Computed values

Calculations on a 2D slab of Pb2Bi2S5 (two layers, turned 180°, S over a deeper S) with r²SCAN yield an electron affinity χ of 5.19 eV. Calculations on a 2D slab of Sb2S2Te (two layers, parallel, S over Sb) with GGA-PBEsol yield an electron affinity χ of 4.78 eV. With HSE06+D3, we obtain for a 2D slab of GeP (germanium phosphide) (two layers, parallel, P over a deeper P) an electron affinity χ of 4.18 eV. With r²SCAN+rVV10, we obtain for a 2D slab of Ge2SeTe (remark: doubtful) an electron affinity χ of 3.51 eV. With vdW-DF3-opt2, we obtain for a 2D slab of SiP (silicon phosphide) (two layers, parallel, P over Si) an electron affinity χ of 4.74 eV. With HSE06+D3, we obtain for a 2D slab of ZrSeHI (two layers, turned 180°, Se over H) (remark: doubtful) an electron affinity χ of 2.33 eV. Calculations on a sheet of In2SeS (two layers, parallel, S over a hollow) with rev-vdW-DF2 (remark: doubtful) yield an electron affinity χ of 4.83 eV. Calculations on a 2D slab of GaAlSeS (two layers, parallel, Se over S) with r²SCAN+D3(BJ) (remark: doubtful) yield an electron affinity χ of 3.32 eV.